CAM-B3LYP run on Mg₄CaBaAs₄ (space group Cmmm, #65) finished: calculated electronic band gap = 3.45 eV
r2SCAN+D3(BJ) run on C2N2S (space group Pbca) finished: electron effective mass m* = 1.61 m0